{"compound": "α-cristobalite SiO2(101) with 4.9 Q³ silanols/nm²", "system": "C atom (in C9H23HfN3; bonded to H, N and C) of the adsorbed product of the step O-Hf(NEtMe)3* + H → O-Hf(NEtMe)2(NMeCHMe)* + H2 (earlier: Hf(NEtMe)4 binds at O-H and loses NEtMe as HNEtMe), adsorption density 0.61 nm⁻²", "method": "HSE06 ΔSCF on r2SCAN+rVV10 geometries", "remark": "not checked against measurements; the product may have lower forms; about the mean of a spin-split line", "shift in C 1s core binding energy relative to carbon attached to 2 H, N and another C in Hf(NMeEt)4 gas [eV]": -1.02}